Simulation summary

1. rhombohedral As2 Na1 Sn2 (R-3m, no. 166): r²SCAN, from the Fermi surface mean intraband plasma frequency 2.66 eV
2. tetragonal N2 Na1 Ni2 Sr1 (P4/mmm, no. 123): r²SCAN, from the Fermi surface mean intraband plasma frequency 4.90 eV
3. tetragonal Pt4 Re1 (I4/m, no. 87): r²SCAN, from the Fermi surface mean intraband plasma frequency 3.99 eV
4. hexagonal Hg1 In1 Sb1 (P6_3/mmc, no. 194): r²SCAN+rVV10, from the Fermi surface mean intraband plasma frequency 3.79 eV
5. hexagonal As3 K2 Mo3 (P-6m2, no. 187): r²SCAN+rVV10, from the Fermi surface mean intraband plasma frequency 1.64 eV
6. trigonal Ac1 Au3 Ba2 Si3 (P3m1, no. 156): r²SCAN+rVV10, from the Fermi surface mean intraband plasma frequency 3.85 eV
7. orthorhombic Ge3 Li2 Na1 Ni1 (Cmcm, no. 63): r²SCAN+rVV10, from the Fermi surface mean intraband plasma frequency 2.99 eV
8. orthorhombic Ni3 P1 (Pnma, no. 62): PBEsol, from the Fermi surface mean intraband plasma frequency 3.24 eV
9. Hf3Se2Br6 (P2/m): r²SCAN, from the Fermi surface mean intraband plasma frequency 2.18 eV
10. trigonal Li7 Pb2 (P-3m1, no. 164): r²SCAN, from the Fermi surface mean intraband plasma frequency 3.71 eV
11. BaW2P2 (Amm2): r²SCAN, from the Fermi surface mean intraband plasma frequency 1.90 eV
12. monoclinic C3 O4 Ti6 (C2/m, no. 12): r²SCAN+rVV10, from the Fermi surface mean intraband plasma frequency 3.87 eV
13. cubic Mn1 N1 Pd3 (Pm-3m, no. 221): r²SCAN, from the Fermi surface mean intraband plasma frequency 3.87 eV
14. cubic Ba1 Pt1 Si1 (P2_13, no. 198): r²SCAN, from the Fermi surface mean intraband plasma frequency 2.48 eV
15. hexagonal Al3 C3 U1 (P6_3/mmc, no. 194): r²SCAN, from the Fermi surface mean intraband plasma frequency 2.38 eV
16. AlB2-type NbB2: r²SCAN+rVV10, from the Fermi surface mean intraband plasma frequency 8.72 eV
17. trigonal Nb6 Pb1 S8 (P-3, no. 147): r²SCAN+rVV10, from the Fermi surface mean intraband plasma frequency 2.18 eV
18. tetragonal Fe1 Ga4 Sc1 Zn1 (P4/mmm, no. 123): r²SCAN, from the Fermi surface mean intraband plasma frequency 3.24 eV
19. hexagonal C1 Nb3 P2 (P6_3/mmc, no. 194): r²SCAN+rVV10, from the Fermi surface mean intraband plasma frequency 3.77 eV
20. monoclinic Ge4 Ru3 Tc1 (P2_1, no. 4): r²SCAN, from the Fermi surface mean intraband plasma frequency 1.79 eV
21. cubic Be2 Cu1 Ni1 (Fm-3m, no. 225): r²SCAN, from the Fermi surface mean intraband plasma frequency 8.55 eV
22. cubic K1 La1 Mo2 O6 (Fm-3m, no. 225): r²SCAN, from the Fermi surface mean intraband plasma frequency 3.35 eV
23. monoclinic Ge1 Mg2 N2 Na1 (P2_1/m, no. 11): r²SCAN+rVV10, from the Fermi surface mean intraband plasma frequency 2.96 eV
24. orthorhombic Rh1 Ti1 (Cmcm, no. 63): r²SCAN, from the Fermi surface mean intraband plasma frequency 2.43 eV
25. rhombohedral Al1 Nb1 Ta6 (R-3m, no. 166): r²SCAN, from the Fermi surface mean intraband plasma frequency 5.10 eV
26. monoclinic Bi8 I3 Pt5 (C2/m, no. 12): r²SCAN+rVV10, from the Fermi surface mean intraband plasma frequency 2.21 eV
27. CsZnGa6 (R-3m): r²SCAN, from the Fermi surface mean intraband plasma frequency 2.84 eV
28. rhombohedral H4 Hf1 Mg1 (R-3m, no. 166): r²SCAN, from the Fermi surface mean intraband plasma frequency 4.47 eV
29. hexagonal H2 La1 Pd1 Sn1 (P6_3/mmc, no. 194): r²SCAN+rVV10, from the Fermi surface mean intraband plasma frequency 4.28 eV
30. TaSiAs (P4/nmm): r²SCAN+rVV10, from the Fermi surface mean intraband plasma frequency 2.77 eV
31. trigonal Ir1 Pt3 Sr4 (P-3m1, no. 164): r²SCAN+rVV10, from the Fermi surface mean intraband plasma frequency 3.05 eV
32. hexagonal I1 La2 Ru1 (P6_3/mmc, no. 194): r²SCAN+rVV10, from the Fermi surface mean intraband plasma frequency 2.95 eV